Calculated properties

AbbA BcA-stacked SnSSe/GaSe heterobilayer with SnSSe on top (Se-Sn-S from the bottom), stacking sequence read from the bottom up, capital letters denote anions, lattice-matched by strain
functional: rev-vdW-DF2
remark: not checked against measurements
valence band maximum relative to the vacuum above: -6.303 eV
conduction band minimum relative to the vacuum above: -5.668 eV

reaction Rh(Cp)* → Rh(cyclo[CCHCHCHCH])* + H* on Al/Rh-terminated RhAl(110) precovered with 3.0 Cl per nm², slab cell with a surface area of 1.01 nm²
functional: RPBE//rev-vdW-DF2
remark: this method puts whole depositions too far uphill
reaction energy (each species adsorbed separately): 0.86 eV